Crystal  Symmetry  Case  Method  V/N [Å³ per atom]
LaYC2I2  Cm  +3.6% biaxial strain in the (001) plane  vdW-DF-cx  27.0